| crystal | symmetry | case | theory | result |
|---|---|---|---|---|
| HfN0.5C0.5 | Fm-3m, #225 | random solid solution | DFT (r2SCAN) | E_mix -74.0 meV per atom |
| rhombohedral LaAlO3 | - | Hf(Al)–Ca(La) complex | PBE0 | pairing energy for (Ca(La)–Hf(Al)) (q = +1) from Ca(La) (q = 0) + Hf(Al) (q = +1) (energy cost of separating the pair) 0.16 eV; pairing energy for (Ca(La)–Hf(Al)) (q = 0) from Ca(La) (q = -1) + Hf(Al) (q = +1) (energy cost of separating the pair) 0.24 eV |
| orthorhombic Sr3Pt2Au | Cmmm, #65 | - | DFT (r2SCAN) | electric field gradient (EFG) V_zz at platinum nuclei 2.26 ×10²¹ V/m²; asymmetry parameter of the electric field gradient at Pt 0.60; electric field gradient (EFG) V_zz at gold nuclei 1.99 ×10²¹ V/m²; asymmetry parameter of the electric field gradient at Au 0.50; magnitude of e²qQ/h at the Au site 26.3 MHz; highest pure quadrupole resonance frequency of gold 13.7 MHz |
| orthorhombic FeTaO4 | Pnc2, #30 | - | r2SCAN + SOC | MAE per unit volume 0.30 MJ/m³ |
| tetragonal HfIr4Sn6 | I-42m, #121 | - | DFT (r2SCAN) | electric field gradient (EFG) V_zz at hafnium nuclei 14.3 ×10²¹ V/m²; magnitude of e²qQ/h at the Hf site 1165 MHz; highest pure quadrupole resonance frequency of hafnium 250 MHz; electric field gradient (EFG) V_zz at iridium nuclei -5.46 ×10²¹ V/m²; asymmetry parameter of the electric field gradient at Ir 0.19 |
| tetragonal Sc2RhAu | P4/mmm, #123 | 197Au Mössbauer effect | DFT (r2SCAN) | gold quadrupole splitting Δ -0.19 mm/s |
| tetragonal BaAuAl | P4/nmm, #129 | 197Au Mössbauer effect | DFT (r2SCAN) | gold quadrupole splitting Δ 0.64 mm/s; electric field gradient (EFG) V_zz at gold nuclei 6.02 ×10²¹ V/m²; asymmetry parameter of the electric field gradient at Au 0.00 |
| rhombohedral LiNi2TeO6 | R3, #146 | - | hybrid DFT (HSE06) | theoretical direct gap E_g^dir 2.18 eV |